Simulation summary

orthorhombic GaBeNS [Pca2$_{1}$]
functional: r²SCAN
r2SCAN phonon thermal conductivity in the a direction at 300 K from Boltzmann transport theory: 45.78 W m-1 K-1
component of the lattice thermal conductivity tensor along b at 300 K (DFT-r2SCAN, BTE): 33.74 W m-1 K-1
c-axis lattice thermal conductivity at 300 K from the Boltzmann transport equation with r2SCAN: 55.75 W m-1 K-1
phonon mean free path at 50% cumulative lattice thermal conductivity at 300 K (BTE, r2SCAN): 263.8 nm
isotropic average of the lattice thermal conductivity tensor at 300 K without isotopic disorder (phonon Boltzmann equation, r2SCAN meta-GGA): 47.49 W m-1 K-1
four-phonon scattering fraction for heat-carrying modes at 300 K from the Boltzmann transport equation with r2SCAN: 2.6 %

Ba4Zr3TiO12 [P4/mmm]
functional: r²SCAN
density: 6.14 g/cm^3
energy above the convex hull of competing phases: 12 meV/atom
cohesive energy: 6.74 eV atom⁻¹

Ca3V2O8 [C2/m]
functional: the Bethe-Salpeter equation (on r2SCAN's bands)
Bethe-Salpeter binding energy E$_{b}$ of the first singlet exciton: 1.945 eV
ΔE$_{ST}$: 312.5 meV
first bright exciton's oscillator strength in its most strongly absorbed polarisation: 1.8 per nm³
total oscillator strength of the lowest bright exciton: 0.59 per nm³
energy difference ΔE between the first non-dark singlet state and the lowest singlet state: 0.000 meV
E(first bright exciton) − E(S$_{1}$): 343 meV

CrB-type ScSi
functional: r²SCAN
atomic volume: 18.1 Å³/atom

tetragonal BiDyNdO$_{4}$I [P4mm]
functional: HSE06
ΔH$_{f}$: -2.60 eV atom⁻¹

Mo3Re2C4 [R3m]
functional: r²SCAN
shear modulus G: 250 GPa
Young's modulus: 614 GPa

ZnScGaS4 [I-4]
functional: r²SCAN
shear modulus G: 18 GPa
Young's modulus: 47 GPa

Mg3VO4 [Pm-3m]
functional: r2SCAN+U
bulk modulus B$_{0}$: 172 GPa